1. gallium phosphide (GaP), point defect Ge_P, charge 0, spin 1/2, about C1 symmetry, nucleus: P with 4 Ga at 2.35 to 2.37 Å, 3.83 Å from the atom with the most spin: DD-PBE0 on HSE06 geometries (remark: sensitive to the k-mesh; the isotropic part lacks core polarization) isotropic component of the phosphorus-31 hyperfine tensor 12.7 MHz, ³¹P anisotropic hyperfine coupling constant b (A∥ = a + 2b) 11.5 MHz
2. indium phosphide (InP), V_P–Si_In, charge +1, spin 1/2, about Cs symmetry, nucleus: P with 4 In at 2.55 to 2.57 Å, 6.28 Å from the atom with the most spin, mean of 2 alike: PBEsol on HSE06 geometries (remark: the isotropic part lacks core polarization; in a test radical the isotropic part was over 25% off the all-electron value) isotropic component of the phosphorus-31 hyperfine tensor 40.3 MHz, ³¹P anisotropic hyperfine coupling constant b (A∥ = a + 2b) 6.31 MHz